D024 TiPt3 (P63/mmc): theory against experiment

Lattice constant c: calculated: r2SCAN 9.04 Å; PBEsol 8.99 Å | lab: 9.019 Å (D0_24); 9.029 Å (D0_24, Ni3Ti type)
Lattice constant a: calculated: PBEsol 5.52 Å; r2SCAN 5.551 Å | lab: 5.52 Å (D0_24)